Simulation summary

r2SCAN on r2SCAN+rVV10 geometries predicts that a Zr atom (bonded to 3 N, H and 5 C, and to O of the surface) of intact adsorbed ZrCp(NMe2)3 on clean (-111)-oriented monoclinic ZrO2 surface (at a coverage of 0.75/nm²) has a net Bader charge of the zirconium atom in the ground state of 2.35 e, a Zr Bader charge (core-hole state, incl. hole charge) of 2.19 e and a gain in QTAIM electron population of the adsorbate due to the core hole (exaggerates the charge transfer) of 0.29.